DFT results

formula	symmetry	case	functional	remark	result
TiZr₃Hf₃N₇	I4mm, tetragonal	-	r²SCAN+SOC	doubtful: it includes the strain energy of another functional's geometry	E_f -1.9 eV atom⁻¹
CuSc₅Se₆S₂	R3m, rhombohedral	-	PET-MAD-S 1.6 (machine-learned potential)	-	Hill shear modulus 22.63 GPa; Young's modulus (Voigt–Reuss–Hill average) 60.84 GPa; highest Γ-point phonon frequency of the simulation cell 348.1 cm⁻¹; mixing energy relative to Sc₅CuS₈ and Sc₅CuSe₈ in the F-43m structure 2.071 meV/atom; Poisson's ratio from the Hill-averaged bulk and shear moduli 0.344; isotropic aggregate V_P 4.782 km s⁻¹
Ga₄Co₅Fe	P4/mmm, tetragonal	(110) surface, 4.0-Å-thick slab	PET-OMat-S (machine-learned potential)	-	specific surface energy 1.6 J/m²
SnCo₂Nb	Pmma, orthorhombic	neutral vacant tin site (14-fold site), 32 atoms per supercell	PBEsol	-	electronic density of states near the Fermi level (within about 0.4 eV) 0.815 states/eV per atom; spin polarisation near the Fermi level -11.50 %; net spin magnetic moment per cell 7.781 Bohr magnetons; highest spin moment of any atom 0.912 Bohr magnetons
Cu₂SiSe₄	I-42m, tetragonal	neutral vacant copper site, 35 atoms per supercell	PBEsol+DMFT	-	maximum long-time d-shell magnetic moment in the paramagnetic phase 0.026 Bohr magnetons; maximum short-time (τ = 0) d-shell moment 0.452 Bohr magnetons
Al3InS4	Pm	-	PBEsol	-	incompressibility 27 GPa
HfZr2AlN	Cmcm	-	AM05	-	electronic density of states near the Fermi level (within about 0.4 eV) 0.583 states/eV per atom
GeSe₂	Fdd2, orthorhombic	rhodium incorporated on the germanium sublattice (site 2 of 2), substitution level 1/12	r²SCAN+rVV10	-	substitutional energy 1.0 eV
In2TeSe	R-3m	Cl substituting for Se, 1 in 7	PBEsol	-	electronic density of states near the Fermi level (within about 0.4 eV) 0.469 states/eV per atom
Al₆AgSr	P4/mmm, tetragonal	neutral vacant strontium site, 32 atoms per supercell	PBEsol	-	electronic density of states near the Fermi level (within about 0.4 eV) 0.292 states/eV per atom
YMn2O6	P-31m	Zn substituting for Mn, 1 in 6	PBEsol	-	electronic density of states near the Fermi level (within about 0.4 eV) 0.487 states/eV per atom; spin polarisation near the Fermi level 95.64 %; net spin magnetic moment per cell 10 Bohr magnetons; highest spin moment of any atom 1.960 Bohr magnetons
Ga₃In₃S₂Te₄	Cm, monoclinic	selenium incorporated on the sulfur sublattice (site 1 of 2), substitution level 1/6	r²SCAN+D4	doubtful: it includes the strain energy of another functional's geometry	substitutional energy 0.1 eV